Calculated properties

Within PBEsol, the (110) surface of PdNi2Zn3 in P4/mmm (5.9 Å film) is found to have a work function of 4.66 eV.
a (100)-oriented BaRuZnP surface in #129 (film 7.9 angstroms in thickness) was studied in BEEF-vdW, where its density of states within about 0.2 eV of the Fermi level equals 0.613 states/eV per atom.
Within PBEsol, V substituting for Sn in Ca2SnO4 in Imma (1 in 4) is found to have a net spin moment of the cell of 1 μB and a largest spin moment on one atom of 0.795 μB.
A neutral Te-on-Sc antisite (next to 3 As and 3 Te) in Sc3As2Te in P63/mmc (48-atom cell, from the pure elements) was studied in r2SCAN+D3(BJ)+SOC (remark: doubtful: it includes the strain energy of another functional's geometry), where its formation energy equals 5.11 eV.